Simulation summary

r²SCAN+rVV10 predicts that a shorted capacitor of polar (Pca21) Hf0.5Zr0.5O2 (001) between Ti-ended TiN(111) electrodes (8 cation planes thick, ordered alloy, rock-salt TiN strained to fit the film, abrupt single-domain model, polarization counted from cubic fluorite, with Ta in place of the metal of the electrode's first plane at its top interface, polarized away from the top interface, at the interface that the polarization points away from) (remark: not checked against measurements; the film became distorted at an interface) has a number of contacts from film O to electrode Ta, normalized by interface area of 22.7 per nm², a shortest contact distance between film O and electrode Ta atoms of 2.09 Å, a mean separation of film O and electrode Ta atoms in contact across the interface of 2.19 Å, a number of contacts from film Zr to electrode Ta, normalized by interface area of 13.9 per nm², a shortest contact distance between film Zr and electrode Ta atoms of 2.89 Å and a mean separation of film Zr and electrode Ta atoms in contact across the interface of 3.52 Å.